Calculated properties

| crystal | system | method | remark | result |
|---|---|---|---|---|
| dissociation step *CCHC → *CHC + *C on the (111) facet of Rh | - | RPBE//rev-vdW-DF2 | not checked against measurements | reaction energy at infinite separation of the adsorbed species 0.07 eV |
| amorphous SiO<sub>2</sub> with 4.1 OH/nm² | reaction O-H* + CoCp2 → O-Co(C5H5)* + CpH (CoCp2 = bis(cyclopentadienyl)cobalt) at a full inhibitor layer of (dimethylamino)trimethylsilane (bound by SiMe3(NMe2) + H* → SiC3H9* + C2H7N; 2.8 per nm²), surface cell area 1.45 nm² | HSE06-D3(BJ)//r2SCAN+rVV10 | not checked against measurements; a spectator ligand has slipped on or left its metal; one patch of a glass that a learned potential made; the slab has a lower form | ΔE<sub>r</sub> for forming the adsorbed products from the non-interacting reactants 2.44 eV |
| Hf<sub>2</sub>Si<sub>2</sub>O<sub>5</sub>N<sub>2</sub> (amorphous) | reaction Si-N + HF → Si-F + H-N of one molecule with one Si-N bond, attack at Si bearing 2 O and 2 N, one 1.7 Å bond chosen as representative, leaving N attached to 3 Si with its other bonds 122° and 123° from it | PBE0-D3(BJ) on r2SCAN+rVV10 geometries | the same calculation in r2SCAN+rVV10 missed its lab check on reaction energies; a learned potential made the glass; the search is unsure in glasses with a metal; the attacked bond doesn't fully break | E(product) − E(empty glass) − E(free molecule) -0.18 eV |
| bare Cu(111) | reaction Hf(NMe2)4 → C8H23HfN4* + H* (by C-H scission; Hf(NMe2)4 = tetrakis(dimethylamido)hafnium) at a full inhibitor layer of trichloro(propyl)silane (bound by Si(nPr)Cl3 → SiC3H7Cl2* + Cl*; 2.0 per nm²), 1.48 nm² cell | rev-vdW-DF2//r2SCAN+rVV10 | not checked against measurements; the inhibitors move aside, over an unknown barrier | ΔE<sub>r</sub> for forming the adsorbed products from the non-interacting reactants -0.67 eV |
| reaction Cu(cod)* → Cu(cyclo[CH2CH2CHCHCH2CHCHCH])* + H* on Al-terminated θ-CuAl2(001) | cod: 1,5-cyclooctadiene | rev-vdW-DF2 | this method puts whole depositions too far uphill | reaction energy at infinite separation of the adsorbed species 0.14 eV |
| the reaction Ta(CH3)Cl4* + H* → TaCl4* + CH4* on Al-terminated Al3Ta(110) | - | rev-vdW-DF2 | this method puts whole depositions too far uphill; the program warned about an electronic state | reaction energy at infinite separation of the adsorbed species -1.34 eV |
| cleavage of the bond between Al and the N(CH<sub>3</sub>)<sub>2</sub> ligand in Al(N(CH<sub>3</sub>)<sub>2</sub>)F* yielding AlF* and N(CH<sub>3</sub>)<sub>2</sub>* on Al-terminated γ-TiAl(110) | - | rev-vdW-DF2 | this method puts whole depositions too far uphill | reaction energy at infinite separation of the adsorbed species 0.41 eV |
| clean Mo(110) | reaction C2H5S* → C2H5* + S* at a full inhibitor layer of diethyl sulfide (bound by Et2S → C2H5S* + C2H5*; 2.6 per nm²), surface cell area 1.54 nm² | optB88-vdW//r2SCAN+rVV10 | r2SCAN+rVV10 missed its lab check on layers' densities and losses; other bonds change too; the products may lie far above their lowest places; the reference surface relaxed to a lower form | ΔE<sub>r</sub> (products adsorbed on the surface) -0.58 eV |
| the reaction COOH* → CO2* + H* on Ru(10-15) | - | RPBE//rev-vdW-DF2 | not checked against measurements | reaction energy at infinite separation of the adsorbed species -0.18 eV |
| elementary step CF<sub>3</sub>C(O)CCOH* + * → CF<sub>3</sub>C(O)CCO* + H* on Ir(211) | - | r2SCAN+rVV10//rev-vdW-DF2 | not checked against measurements | reaction energy at infinite separation of the adsorbed species -0.51 eV |
| amorphous TiO<sub>2</sub> with 4.1 OH/nm² | reaction O-H* + Ti(NMe2)4 → O-Ti(NMe2)3* + HNMe2 (Ti(NMe2)4 = tetrakis(dimethylamido)titanium) at a full inhibitor layer of aniline (bound by aniline + OH* → C6H6N* + H2O; 2.7 per nm²), surface cell area 1.46 nm² | r2SCAN+rVV10 | not checked against measurements; a surface atom is drawn up, over an unknown barrier; one patch of a glass that a learned potential made | ΔE<sub>r</sub> for forming the adsorbed products from the non-interacting reactants -1.65 eV; reaction energy between isolated reactants and isolated products -0.39 eV |
| amorphous HfO<sub>2</sub> with 6.7 OH/nm² | reaction O-[C3H9Si]* + Hf(NMe2)4 → O-Hf(NMe2)3* + [C3H9Si]NMe2 (Hf(NMe2)4 = tetrakis(dimethylamido)hafnium) at a full inhibitor layer of methoxytrimethylsilane (bound by SiMe3(OMe) + H* → SiC3H9* + CH4O; 2.5 per nm²), surface cell area 1.19 nm² | ωB97M-V//r2SCAN+rVV10 | not checked against measurements; one patch of a glass that a learned potential made; other bonds change too | ΔE<sub>r</sub> for forming the adsorbed products from the non-interacting reactants -0.49 eV; reaction energy between isolated reactants and isolated products -0.27 eV |